At the PBE0-D3(BJ)//ωB97X-D3(BJ) level, the gas-phase dissociative ionization e⁻ + GeMe2(NMe2) → GeMe2 + NMe2⁺ + 2 e⁻ (remark: not checked against measurements; a structure keeps a stray imaginary mode; a ground state's spin is unsure; the ion is taken intact, though it has a lower isomer) shows a thermochemical reaction threshold ΔE(0 K) of 10.72 eV.
According to DFT-r2SCAN, a Ga atom (bonded to 4 O; to 5 O without the defect; 2.48 Å from the defect) at an O vacancy (charge 0; the missing O was bonded to 3 Ga; nearest metals Ga at 1.5 Å, Ga at 1.6 Å, Ga at 2.5 Å, Ga at 3.3 Å and Ga at 3.3 Å) in Ga2O3 in the amorphous phase (remark: such values missed their lab check; a learned potential made the glass; the sign means little, as η is near 1) has a ⁷¹Ga NMR quadrupolar coupling parameter C_Q of -17.9 MHz and a ηQ of 0.93.